A Zn atom (bonded to 3 O and 1 H; to 4 O without the defect; 1.66 Å from the defect) at an O vacancy holding one H (charge -1; as H on metal; the missing O was bonded to 1 In and 3 Zn; nearest metals In at 1.6 Å, In at 1.8 Å, Zn at 2.0 Å, Zn at 3.6 Å and In at 3.9 Å) in amorphous InGaZnO4 generated with a cooling rate of 270 K/ps was studied in DFT (r2SCAN) (remark: not checked against measurements; a learned potential made the glass; metals trap two of the electrons, and in HSE06 such forms are almost never as stable as charge +1; includes a lasting rearrangement of the glass; without the cell's charged background, about 0.2 eV higher per unit of positive charge; with the core hole its sign may differ), where its initial-state chemical shift of the Zn 1s binding energy from its mean in the defect-free film equals 0.62 eV and its initial-state zinc 1s core-electron binding energy minus that of the same atom without the defect equals 0.40 eV.